Relaxed structures from a DFT study of a regular Ge-Ge bond near the interface of GeO2 on Ge(001) (model 2)

They can include metastable forms and reference structures, such as a clean host or a free molecule. Learned potentials proposed many of the starting structures, and made any amorphous part.

A reaction's end (Ge124H6O64), relaxed in r2SCAN:
194
Lattice="11.3532 0 0 0 11.3532 0 -0.3471 0.6245 28.2975" pbc="T T T"
O 11.106 2.517 0.058
Ge 4.57 4.308 0.074
O 6.187 8.162 0.093
Ge 7.631 1.662 0.17
O 0.689 8.406 0.179
O 3.974 9.779 0.302
O 9.865 10.167 0.87
O 9.531 4.486 1.033
Ge 5.197 8.956 1.319
Ge 2.907 5.683 1.415
Ge 5.853 2.821 1.534
Ge 11.073 9.017 1.539
Ge 8.392 5.714 1.638
Ge 8.706 11.336 1.617
Ge 2.241 0.75 1.738
Ge 0.37 2.438 1.732
Ge 1.368 4.402 2.839
Ge 4.121 7.272 2.836
Ge 9.811 7.308 2.838
Ge 6.905 10.138 2.799
Ge 4.187 1.634 2.946
Ge 1.29 10.224 3.001
Ge 9.917 1.499 3.11
Ge 6.96 4.377 3.063
Ge 11.255 5.851 4.233
Ge 5.573 0.167 4.333
Ge 2.715 8.686 4.295
Ge 8.322 8.674 4.257
Ge 8.449 2.987 4.408
Ge 2.8 3.095 4.367
Ge 5.544 5.897 4.354
Ge 11.26 0.127 4.564
Ge 9.883 4.443 5.75
Ge 1.288 7.264 5.723
Ge 4.162 10.083 5.746
Ge 1.387 1.629 5.801
Ge 6.982 1.579 5.787
Ge 4.15 4.489 5.818
Ge 7.007 7.267 5.767
Ge 9.742 10.044 5.793
Ge 2.77 0.173 7.185
Ge -0.062 3.035 7.194
Ge 5.574 3.027 7.195
Ge 8.44 5.841 7.171
Ge 2.708 5.884 7.2
Ge 11.202 8.646 7.179
Ge 5.583 8.679 7.179
Ge 8.385 11.505 7.209
Ge 4.162 1.593 8.628
Ge 9.841 1.593 8.583
Ge 1.322 4.446 8.64
Ge 7.004 4.438 8.604
Ge 9.834 7.232 8.643
Ge 4.164 7.274 8.608
Ge 1.295 10.114 8.56
Ge 6.981 10.095 8.631
Ge 8.42 3.007 10
Ge 5.57 5.836 10.042
Ge 2.735 8.716 9.967
Ge 8.395 8.656 10.037
Ge -0.093 11.539 10.018
Ge 5.575 11.524 10.036
Ge 2.733 3.014 10.054
Ge -0.083 5.842 10.074
Ge 6.989 1.607 11.427
Ge 9.826 4.401 11.445
Ge 1.39 7.296 11.421
Ge 4.134 10.101 11.425
Ge 9.844 10.085 11.413
Ge 1.315 1.598 11.491
Ge 4.154 4.418 11.496
Ge 6.968 7.257 11.488
Ge -0.021 8.709 12.81
Ge 8.373 11.483 12.784
Ge -0.125 3.019 12.913
Ge 5.563 2.972 12.906
Ge 8.42 5.815 12.856
Ge 2.784 5.914 12.904
Ge 5.48 8.663 12.884
Ge 2.784 11.531 12.878
Ge 9.755 1.508 14.224
Ge 9.935 7.259 14.164
Ge 6.893 10.146 14.213
Ge 6.982 4.406 14.291
Ge 1.295 4.546 14.272
Ge 1.396 10.089 14.28
Ge 4.179 1.534 14.385
Ge 4.145 7.287 14.486
Ge 8.288 8.545 15.363
Ge 8.316 2.899 15.625
Ge 2.731 3.106 15.585
Ge -0.065 11.521 15.573
Ge -0.153 5.926 15.781
Ge 5.982 6.115 15.766
Ge 2.674 8.714 15.897
Ge 5.594 11.425 15.869
O 7.408 7.141 15.963
H 3.578 3.955 16.545
Ge 1 1.959 16.83
Ge 9.907 4.17 16.908
O 8.817 9.307 16.866
Ge 6.993 1.597 17.202
Ge 1.016 7.498 17.322
Ge 4.371 9.774 17.313
Ge 10.335 10.086 17.281
O -0.152 3.109 17.511
O 5.876 5.644 17.496
O 5.191 8.186 17.484
H 3.42 0.428 17.551
O 5.82 2.672 18.05
O 0.003 8.812 17.97
O 9.065 4.423 18.448
Ge 2.39 1.085 18.502
O 9.919 11.241 18.542
Ge 5.706 6.985 18.63
O 1.639 6.655 18.766
H 4.118 10.123 18.778
Ge 8.278 0.434 18.926
O 7.255 10.328 18.969
O 3.268 2.38 19.334
Ge 4.991 2.46 19.572
O 1.756 11.168 19.55
O 6.966 7.637 19.671
O 4.585 6.321 19.822
Ge 9.759 4.347 20.042
O 5.485 0.884 20.173
H 8.401 1.108 20.292
O 10.677 5.831 20.253
Ge 1.071 5.979 20.283
Ge 7.315 9.226 20.311
O 10.735 2.938 20.452
O 1.744 4.374 20.585
O 5.361 3.661 20.769
O 8.349 4.127 21.031
O 8.888 9.109 21.019
Ge 5.075 5.329 21.18
Ge 1.105 11.341 21.17
Ge 0.82 3.139 21.438
O 10.755 11.08 21.358
O 1.601 1.6 21.647
O 1.505 6.983 21.65
O 6.308 9.952 21.578
Ge 5.702 11.58 21.775
O 6.477 5.928 22.03
O 1.82 10.025 22.036
O 3.788 5.411 22.346
O 3.962 8.313 22.317
Ge 9.773 9.965 22.268
Ge 7.858 4.96 22.472
Ge 2.94 6.898 22.642
O 6.555 1.446 22.665
O 4.228 11.321 22.666
Ge 3.329 9.856 22.862
O 0.394 3.681 23.041
O 9.236 5.911 22.954
O 10.431 8.617 23.157
O 8.789 10.971 23.31
O 7.461 3.887 23.778
Ge 9.38 7.396 23.85
O 7.734 8.008 23.99
Ge 6.711 2.366 24.14
O 0.559 11.086 24.209
O 2.634 6.938 24.366
H 1.247 10.415 24.361
O 2.949 9.727 24.584
O 2.515 2.71 24.735
Ge 0.869 3.302 24.678
O 5.284 2.779 25.046
Ge 8.446 11.233 25.006
O 7.826 1.508 25.172
O 10.259 7.112 25.314
O 5.108 8.131 25.321
Ge 3.355 8.191 25.369
Ge 6.816 8.503 25.401
O -0.165 2.132 25.467
O 0.708 4.824 25.486
O 7.119 10.224 25.571
Ge 0.084 11.771 25.741
Ge 3.788 2.729 25.927
O 9.826 11.132 26.085
Ge 10.758 5.716 26.212
O 9.347 4.724 26.533
O 7.524 7.556 26.686
O 3.823 1.287 26.931
O 2.54 8.113 26.892
O 3.514 4.124 26.955
O 1.26 11.335 26.964
H 6.61 1.798 27.199
O 5.342 6.084 27.627
O 0.111 6.39 27.651
Ge 2.665 11.78 27.959
Ge 9.154 3.863 28.056
Ge 6.604 7.213 28.14
Ge 1.314 7.604 28.08

A reaction's end (Ge124H6O64), relaxed in r2SCAN:
194
Lattice="11.3532 0 0 0 11.3532 0 -0.3471 0.6245 28.2975" pbc="T T T"
O 11.112 2.515 0.061
Ge 4.567 4.319 0.092
O 6.191 8.167 0.098
Ge 7.635 1.671 0.174
O 0.664 8.393 0.163
O 3.968 9.778 0.322
O 9.864 10.173 0.868
O 9.541 4.499 1.024
Ge 5.203 8.96 1.324
Ge 2.906 5.701 1.415
Ge 5.858 2.831 1.54
Ge 11.071 9.02 1.53
Ge 8.398 5.718 1.637
Ge 8.709 11.345 1.616
Ge 2.247 0.76 1.744
Ge 0.377 2.445 1.734
Ge 1.371 4.413 2.835
Ge 4.124 7.282 2.836
Ge 9.811 7.316 2.837
Ge 6.909 10.149 2.798
Ge 4.193 1.645 2.947
Ge 1.293 10.227 2.992
Ge 9.922 1.507 3.107
Ge 6.968 4.386 3.067
Ge 11.26 5.861 4.228
Ge 5.578 0.179 4.331
Ge 2.719 8.697 4.29
Ge 8.323 8.685 4.253
Ge 8.458 2.995 4.405
Ge 2.805 3.108 4.362
Ge 5.547 5.91 4.35
Ge 11.266 0.132 4.556
Ge 9.891 4.452 5.744
Ge 1.291 7.274 5.716
Ge 4.163 10.098 5.737
Ge 1.394 1.636 5.79
Ge 6.989 1.591 5.781
Ge 4.153 4.506 5.812
Ge 7.004 7.285 5.763
Ge 9.745 10.055 5.786
Ge 2.775 0.186 7.178
Ge 8.393 0.166 7.202
Ge -0.05 3.041 7.184
Ge 5.582 3.047 7.181
Ge 2.709 5.897 7.196
Ge 8.442 5.856 7.152
Ge 5.58 8.702 7.175
Ge 11.207 8.658 7.168
Ge 1.299 10.122 8.549
Ge 4.169 1.617 8.606
Ge 9.856 1.601 8.575
Ge 1.326 4.451 8.635
Ge 7.014 4.458 8.588
Ge 9.833 7.244 8.623
Ge 4.16 7.296 8.599
Ge 6.981 10.12 8.623
Ge 2.751 3.027 10.046
Ge 8.442 3.033 9.976
Ge 5.581 5.866 10.017
Ge 2.725 8.726 9.968
Ge 8.394 8.668 10.013
Ge -0.082 11.543 10.014
Ge 5.585 11.57 10.021
Ge -0.101 5.843 10.053
Ge 7.013 1.661 11.409
Ge 1.354 7.29 11.401
Ge 4.135 10.145 11.384
Ge 9.833 10.089 11.394
Ge 1.331 1.607 11.478
Ge 9.822 4.414 11.457
Ge 4.176 4.455 11.468
Ge 6.973 7.28 11.476
Ge 8.382 11.516 12.749
Ge -0.09 8.662 12.802
Ge 5.496 8.726 12.828
Ge -0.104 3.027 12.899
Ge 5.637 3.079 12.892
Ge 8.4 5.83 12.875
Ge 2.76 5.908 12.861
Ge 2.801 11.546 12.866
Ge 9.773 1.517 14.194
Ge 9.905 7.206 14.238
Ge 1.364 10.035 14.196
Ge 6.926 10.175 14.179
Ge 4.279 1.607 14.292
Ge 1.329 4.521 14.275
Ge 7.007 4.484 14.415
Ge 4.126 7.335 14.353
Ge 8.268 8.575 15.391
Ge -0.04 11.512 15.515
Ge 8.389 2.901 15.647
Ge 2.808 3.099 15.567
H 3.103 0.403 15.84
Ge -0.11 5.859 15.807
Ge 5.858 6.29 15.777
Ge 2.681 8.68 15.829
H 2.475 11.343 15.826
Ge 5.641 11.471 15.835
O 7.115 7.47 16.154
H 3.633 3.985 16.511
Ge 1.2 1.798 16.841
O 8.838 9.393 16.839
Ge 10.088 4.011 16.959
Ge 7.061 1.595 17.209
Ge 1.056 7.462 17.303
Ge 4.061 10.097 17.329
Ge 10.391 10.099 17.254
O 0.049 2.964 17.549
O 5.263 6.176 17.459
O 0.017 8.773 17.911
O 5.913 2.715 18.052
Ge 2.597 0.556 18.437
O 9.189 4.26 18.466
O 4.596 8.886 18.543
O 9.998 11.247 18.526
O 1.672 6.617 18.748
Ge 5.323 7.314 18.805
Ge 8.36 0.438 18.937
O 7.341 10.341 18.982
O 3.35 2.007 19.181
Ge 5.017 2.38 19.518
O 6.827 7.687 19.643
O 1.598 11.002 19.565
O 4.418 6.362 19.98
Ge 9.845 4.238 20.079
O 5.663 0.885 20.167
H 8.508 1.139 20.282
O 10.766 5.722 20.264
Ge 1.161 5.895 20.267
Ge 7.295 9.233 20.314
O 10.829 2.838 20.471
O 1.862 4.286 20.536
O 5.204 3.617 20.717
O 8.861 9.041 21.037
O 8.428 4.016 21.059
Ge 5.037 5.278 21.201
Ge 1.078 11.266 21.205
Ge 0.937 3.057 21.413
O 10.722 11.063 21.408
O 1.677 1.504 21.644
O 1.564 6.892 21.645
O 6.342 9.96 21.619
Ge 5.717 11.577 21.78
O 6.519 5.849 21.919
O 1.785 9.95 22.086
O 3.987 8.286 22.339
Ge 9.734 9.925 22.277
Ge 7.884 4.906 22.447
O 3.853 5.368 22.481
O 4.172 11.315 22.539
O 6.5 1.447 22.724
Ge 2.977 6.861 22.67
Ge 3.333 9.831 22.846
O 9.24 5.888 22.929
O 0.507 3.651 22.999
O 10.415 8.595 23.172
O 8.757 10.941 23.32
O 7.458 3.885 23.785
Ge 9.369 7.362 23.846
O 7.72 7.963 23.993
Ge 6.713 2.369 24.183
O 0.588 11.076 24.224
O 2.615 6.97 24.382
H 1.293 10.425 24.38
O 3.021 9.758 24.587
Ge 0.907 3.285 24.657
O 2.55 2.688 24.757
Ge 8.449 11.22 25.017
O 5.323 2.813 25.13
O 7.839 1.499 25.193
O 10.246 7.085 25.312
O -0.149 2.131 25.442
O 0.718 4.816 25.441
O 5.118 8.098 25.352
Ge 3.368 8.21 25.374
Ge 6.824 8.485 25.408
O 7.129 10.205 25.587
Ge 0.096 11.772 25.742
Ge 3.803 2.735 25.964
O 9.839 11.13 26.084
Ge 10.777 5.693 26.196
O 9.367 4.702 26.524
O 7.537 7.549 26.7
O 2.54 8.153 26.893
O 3.844 1.288 26.962
O 3.493 4.125 26.989
O 1.262 11.351 26.981
H 6.611 1.803 27.208
O 5.343 6.086 27.637
O 0.149 6.366 27.628
Ge 2.671 11.784 27.973
Ge 9.162 3.865 28.056
Ge 6.605 7.215 28.147
Ge 1.317 7.61 28.066

A reaction's end (Ge124H6O64), relaxed in r2SCAN:
194
Lattice="11.3532 0 0 0 11.3532 0 -0.3471 0.6245 28.2975" pbc="T T T"
O 11.108 2.517 0.058
Ge 4.571 4.308 0.074
O 6.187 8.161 0.093
Ge 7.633 1.662 0.171
O 0.695 8.409 0.181
O 3.976 9.779 0.3
O 9.868 10.167 0.87
O 9.533 4.485 1.035
Ge 5.199 8.957 1.317
Ge 2.909 5.684 1.414
Ge 5.854 2.821 1.534
Ge 11.075 9.017 1.54
Ge 8.394 5.714 1.637
Ge 8.708 11.336 1.618
Ge 2.243 0.75 1.737
Ge 0.373 2.438 1.732
Ge 1.37 4.402 2.838
Ge 4.122 7.273 2.836
Ge 9.813 7.308 2.838
Ge 6.907 10.138 2.799
Ge 4.189 1.634 2.945
Ge 1.292 10.225 3.002
Ge 9.919 1.5 3.11
Ge 6.962 4.378 3.063
Ge 11.258 5.851 4.232
Ge 5.575 0.167 4.333
Ge 2.717 8.687 4.295
Ge 8.324 8.674 4.257
Ge 8.451 2.987 4.408
Ge 2.802 3.096 4.366
Ge 5.545 5.898 4.354
Ge 11.263 0.128 4.564
Ge 9.886 4.443 5.749
Ge 1.29 7.265 5.723
Ge 4.164 10.083 5.745
Ge 1.39 1.63 5.801
Ge 6.984 1.579 5.786
Ge 4.152 4.49 5.818
Ge 7.009 7.267 5.767
Ge 9.744 10.044 5.792
Ge 2.772 0.174 7.185
Ge -0.06 3.036 7.194
Ge 5.575 3.028 7.194
Ge 8.441 5.841 7.171
Ge 2.71 5.885 7.2
Ge 11.204 8.646 7.179
Ge 5.585 8.68 7.179
Ge 8.387 11.505 7.208
Ge 4.164 1.593 8.628
Ge 9.843 1.594 8.582
Ge 1.324 4.447 8.64
Ge 7.006 4.438 8.603
Ge 9.836 7.232 8.643
Ge 4.166 7.274 8.607
Ge 1.297 10.115 8.559
Ge 6.983 10.095 8.63
Ge 8.422 3.007 9.999
Ge 5.571 5.836 10.041
Ge 2.737 8.716 9.966
Ge 8.396 8.656 10.037
Ge -0.092 11.539 10.018
Ge 5.577 11.524 10.036
Ge 2.735 3.014 10.053
Ge -0.082 5.842 10.073
Ge 6.991 1.608 11.427
Ge 9.828 4.401 11.444
Ge 1.392 7.297 11.421
Ge 4.135 10.102 11.424
Ge 9.845 10.085 11.412
Ge 1.316 1.598 11.491
Ge 4.155 4.418 11.495
Ge 6.969 7.257 11.488
Ge -0.02 8.709 12.81
Ge 8.374 11.483 12.784
Ge -0.124 3.019 12.913
Ge 5.565 2.972 12.906
Ge 8.421 5.815 12.856
Ge 2.786 5.913 12.903
Ge 5.48 8.663 12.883
Ge 2.785 11.531 12.877
Ge 9.755 1.508 14.224
Ge 9.935 7.259 14.164
Ge 6.893 10.146 14.212
Ge 6.983 4.406 14.291
Ge 1.296 4.547 14.272
Ge 1.397 10.09 14.279
Ge 4.18 1.534 14.384
Ge 4.145 7.286 14.485
Ge 8.287 8.545 15.361
Ge 8.316 2.897 15.625
Ge 2.733 3.107 15.584
Ge -0.063 11.522 15.573
Ge -0.153 5.924 15.78
Ge 5.981 6.115 15.765
Ge 2.673 8.713 15.895
Ge 5.594 11.424 15.87
O 7.406 7.142 15.963
H 3.581 3.954 16.545
Ge 1.002 1.96 16.83
Ge 9.908 4.167 16.907
O 8.815 9.311 16.862
Ge 6.991 1.598 17.203
Ge 1.014 7.499 17.32
Ge 4.371 9.77 17.312
Ge 10.334 10.088 17.279
O -0.152 3.107 17.513
O 5.876 5.643 17.495
O 5.194 8.184 17.484
H 3.432 0.433 17.563
O 5.816 2.672 18.049
O 0.001 8.812 17.967
O 9.062 4.422 18.443
Ge 2.393 1.088 18.505
O 9.917 11.241 18.54
Ge 5.705 6.982 18.631
O 1.636 6.658 18.765
H 4.111 10.116 18.775
Ge 8.275 0.432 18.926
O 7.254 10.324 18.969
O 3.266 2.383 19.341
Ge 4.99 2.462 19.573
O 1.753 11.172 19.551
O 6.964 7.634 19.674
O 4.583 6.32 19.821
Ge 9.75 4.353 20.041
O 5.486 0.886 20.171
O 10.669 5.838 20.247
H 8.398 1.106 20.291
Ge 1.063 5.981 20.281
Ge 7.313 9.224 20.312
O 10.72 2.944 20.462
O 1.733 4.375 20.579
O 5.362 3.662 20.77
O 8.333 4.142 21.021
O 8.885 9.106 21.021
Ge 5.069 5.33 21.182
Ge 1.1 11.343 21.17
Ge 0.812 3.143 21.439
O 10.749 11.081 21.356
O 1.59 1.603 21.648
O 1.494 6.983 21.65
O 6.306 9.951 21.578
Ge 5.699 11.579 21.773
O 6.465 5.93 22.043
O 1.813 10.026 22.035
O 3.775 5.41 22.341
O 3.954 8.312 22.312
Ge 9.771 9.965 22.268
Ge 7.852 4.964 22.472
Ge 2.931 6.898 22.64
O 6.551 1.444 22.666
O 4.221 11.321 22.658
Ge 3.324 9.855 22.858
O 0.397 3.691 23.043
O 9.232 5.913 22.951
O 10.43 8.618 23.158
O 8.786 10.972 23.31
O 7.466 3.884 23.775
Ge 9.379 7.397 23.849
O 7.734 8.008 23.989
Ge 6.709 2.366 24.139
O 0.555 11.085 24.208
O 2.63 6.939 24.365
H 1.24 10.411 24.359
O 2.949 9.726 24.581
O 2.514 2.709 24.737
Ge 0.869 3.304 24.68
O 5.284 2.784 25.045
Ge 8.444 11.232 25.006
O 7.822 1.507 25.173
O 10.26 7.111 25.312
O 5.107 8.13 25.319
Ge 3.354 8.191 25.366
Ge 6.815 8.503 25.399
O -0.169 2.132 25.462
O 0.71 4.823 25.494
O 7.118 10.224 25.572
Ge 0.083 11.772 25.739
Ge 3.788 2.73 25.927
O 9.825 11.133 26.085
Ge 10.758 5.717 26.214
O 9.347 4.726 26.534
O 7.524 7.555 26.684
O 3.825 1.288 26.931
O 2.541 8.113 26.89
O 3.513 4.124 26.957
O 1.261 11.339 26.961
H 6.614 1.796 27.2
O 5.344 6.083 27.627
O 0.108 6.396 27.653
Ge 2.666 11.78 27.958
Ge 9.156 3.863 28.057
Ge 6.606 7.212 28.14
Ge 1.315 7.606 28.079

A reaction's end (Ge124H6O64), relaxed in HSE06:
194
Lattice="11.3532 0 0 0 11.3532 0 -0.3471 0.6245 28.2975" pbc="T T T"
O 11.112 2.51 0.092
Ge 4.576 4.322 0.11
Ge 7.644 1.674 0.195
O 6.221 8.172 0.154
O 0.666 8.372 0.198
O 3.993 9.804 0.347
O 9.848 10.155 0.899
O 9.538 4.499 1.042
Ge 5.207 8.965 1.348
Ge 2.9 5.693 1.418
Ge 11.065 9.013 1.546
Ge 5.863 2.83 1.556
Ge 8.401 5.72 1.647
Ge 8.704 11.336 1.632
Ge 2.251 0.755 1.765
Ge 0.381 2.435 1.757
Ge 1.371 4.407 2.847
Ge 4.114 7.28 2.842
Ge 6.903 10.149 2.818
Ge 9.809 7.313 2.855
Ge 4.196 1.645 2.963
Ge 1.286 10.223 3.005
Ge 9.919 1.498 3.122
Ge 6.969 4.389 3.078
Ge 11.259 5.854 4.238
Ge 5.575 0.177 4.348
Ge 2.712 8.691 4.299
Ge 8.318 8.683 4.265
Ge 8.455 2.991 4.414
Ge 2.804 3.104 4.372
Ge 5.54 5.91 4.355
Ge 11.263 0.125 4.57
Ge 1.289 7.267 5.724
Ge 4.159 10.088 5.745
Ge 1.391 1.632 5.796
Ge 6.988 1.588 5.79
Ge 9.891 4.445 5.752
Ge 4.152 4.502 5.819
Ge 7 7.279 5.77
Ge 9.74 10.047 5.795
Ge 2.771 0.177 7.18
Ge 8.389 0.159 7.208
Ge -0.055 3.033 7.192
Ge 5.578 3.04 7.185
Ge 8.439 5.847 7.155
Ge 2.706 5.89 7.201
Ge 11.203 8.649 7.172
Ge 5.576 8.691 7.182
Ge 1.294 10.115 8.547
Ge 4.165 1.607 8.607
Ge 9.849 1.593 8.581
Ge 1.325 4.445 8.638
Ge 7.011 4.449 8.589
Ge 9.829 7.234 8.625
Ge 4.158 7.28 8.606
Ge 6.978 10.11 8.626
Ge 2.747 3.016 10.044
Ge 8.43 3.023 9.982
Ge 5.578 5.845 10.023
Ge 2.72 8.716 9.962
Ge 8.391 8.657 10.013
Ge -0.088 11.531 10.012
Ge 5.579 11.558 10.02
Ge -0.102 5.837 10.054
Ge 6.996 1.648 11.413
Ge 9.822 4.404 11.449
Ge 1.355 7.286 11.401
Ge 4.132 10.126 11.377
Ge 9.834 10.074 11.392
Ge 1.322 1.599 11.467
Ge 4.176 4.427 11.476
Ge 6.969 7.267 11.47
Ge 8.378 11.504 12.735
Ge 2.768 5.9 12.85
Ge -0.082 8.659 12.807
Ge 5.488 8.705 12.822
Ge 2.789 11.53 12.844
Ge -0.109 3.017 12.891
Ge 5.607 3.03 12.92
Ge 8.4 5.818 12.861
Ge 9.768 1.504 14.178
Ge 9.906 7.195 14.227
Ge 1.376 10.053 14.191
Ge 6.918 10.162 14.157
Ge 4.218 1.544 14.316
Ge 1.331 4.516 14.253
Ge 7.007 4.46 14.389
Ge 4.128 7.315 14.356
Ge 8.266 8.567 15.368
Ge 2.799 3.088 15.545
Ge -0.043 11.495 15.487
Ge 8.393 2.893 15.636
Ge -0.105 5.839 15.793
Ge 5.884 6.251 15.755
Ge 2.655 8.681 15.783
Ge 5.619 11.457 15.799
O 7.14 7.432 16.105
H 3.647 3.941 16.5
Ge 1.211 1.76 16.762
O 8.83 9.405 16.799
Ge 10.116 3.978 16.947
Ge 7.043 1.583 17.175
Ge 4.049 10.1 17.199
Ge 10.378 10.096 17.231
Ge 1.042 7.463 17.284
O 0.058 2.901 17.506
O 5.383 6.08 17.454
O -0.007 8.764 17.87
O 5.915 2.685 18.044
O 4.702 8.816 18.255
Ge 2.591 0.525 18.352
O 9.242 4.278 18.451
O 9.979 11.246 18.488
O 1.645 6.638 18.74
Ge 5.391 7.293 18.729
Ge 8.354 0.449 18.898
O 7.329 10.368 18.985
O 3.354 1.962 19.093
Ge 4.994 2.367 19.492
O 1.52 11.061 19.49
O 6.837 7.723 19.63
O 4.451 6.411 19.927
Ge 9.852 4.264 20.076
O 5.624 0.908 20.214
H 8.505 1.187 20.223
H 4.188 9.939 20.193
O 10.764 5.745 20.283
Ge 1.151 5.933 20.268
Ge 7.306 9.261 20.308
H 3.452 10.001 20.267
O 10.838 2.877 20.473
O 1.848 4.328 20.534
O 5.13 3.644 20.644
O 8.434 4.031 21.043
O 8.87 9.092 21.027
Ge 5.019 5.299 21.142
Ge 1.08 11.305 21.155
Ge 0.947 3.086 21.403
O 10.742 11.078 21.43
O 1.692 1.533 21.589
O 1.583 6.934 21.63
O 6.353 9.989 21.604
Ge 5.729 11.6 21.818
O 6.505 5.825 21.871
O 1.844 10.028 22.035
Ge 9.744 9.943 22.283
Ge 7.868 4.91 22.425
O 3.85 5.404 22.425
O 3.981 8.314 22.395
O 6.539 1.476 22.723
Ge 2.981 6.883 22.673
O 4.262 11.318 22.705
O 9.202 5.913 22.903
Ge 3.34 9.867 22.878
O 0.53 3.637 23
O 10.387 8.592 23.166
O 8.781 10.945 23.342
O 7.452 3.904 23.773
Ge 9.341 7.366 23.838
O 7.698 7.964 24.009
Ge 6.729 2.386 24.187
O 0.601 11.034 24.27
O 2.644 6.945 24.388
H 1.324 10.407 24.439
O 2.956 9.733 24.596
Ge 0.924 3.289 24.657
O 2.571 2.727 24.765
Ge 8.46 11.235 25.03
O 5.336 2.8 25.135
O 7.844 1.508 25.194
O 10.209 7.06 25.297
O -0.106 2.121 25.438
O 0.693 4.815 25.43
Ge 3.354 8.203 25.382
O 5.103 8.16 25.382
Ge 6.814 8.501 25.419
O 7.153 10.21 25.593
Ge 0.11 11.768 25.76
Ge 3.82 2.745 25.97
O 9.845 11.158 26.094
Ge 10.761 5.69 26.19
O 9.371 4.692 26.553
O 7.517 7.564 26.708
O 2.527 8.135 26.897
O 3.828 1.304 26.968
O 3.529 4.127 27.002
O 1.262 11.371 27.016
H 6.628 1.814 27.22
O 0.14 6.375 27.606
O 5.344 6.104 27.681
Ge 2.682 11.79 27.989
Ge 9.174 3.864 28.086
Ge 1.307 7.599 28.067
Ge 6.613 7.225 28.163
